First-principles data

LAK on r²SCAN geometries run on low-density a-InGaZnO4 (ρ = 5.24 g/cm³), In atom (bonded to 5 O; 3.74 Å from the defect) at an O vacancy holding one H (charge -1; as H on metal; the missing O was bonded to 2 In, 1 Ga and 1 Zn; nearest metals Zn at 1.8 Å, Ga at 1.9 Å, In at 2.0 Å, In at 2.6 Å and In at 3.8 Å) (remark: such values missed their lab check, which had only other elements; a learned potential made the glass; it may ionize in a larger cell; metals trap two of the electrons, and in HSE06 such forms are almost never as stable as charge +1) finished: nuclear quadrupole interaction constant C_Q(¹¹⁵In) = 204 MHz